Computed values

At the r2SCAN level, Y₂CoAl₄Ge₂ (I4/mmm) shows a 11 component of the elastic stiffness tensor in Voigt notation of 210 GPa, a 12 component of the elastic stiffness tensor in Voigt notation of 50.5 GPa, a 13 component of the elastic stiffness tensor in Voigt notation of 38.5 GPa, a 33 component of the elastic stiffness tensor in Voigt notation of 213 GPa, a 44 component of the elastic stiffness tensor in Voigt notation of 61.6 GPa and a 66 component of the elastic stiffness tensor in Voigt notation of 77.9 GPa.

According to r2SCAN, Pt5SiSb (P4/mmm) has a 11 component of the elastic stiffness tensor in Voigt notation of 284 GPa, a 12 component of the elastic stiffness tensor in Voigt notation of 220 GPa, a 13 component of the elastic stiffness tensor in Voigt notation of 159 GPa, a 33 component of the elastic stiffness tensor in Voigt notation of 266 GPa, a 44 component of the elastic stiffness tensor in Voigt notation of 2.6 GPa and a 66 component of the elastic stiffness tensor in Voigt notation of 120 GPa.

According to r2SCAN, YHg (Pm3̄m) has a 11 component of the elastic stiffness tensor in Voigt notation of 101 GPa, a 12 component of the elastic stiffness tensor in Voigt notation of 59.7 GPa and a 44 component of the elastic stiffness tensor in Voigt notation of 40.5 GPa.

At the r2SCAN+rVV10 level, Sc₅PTe₅ (C2/m) shows a 46 component of the elastic stiffness tensor in Voigt notation of 0.4 GPa.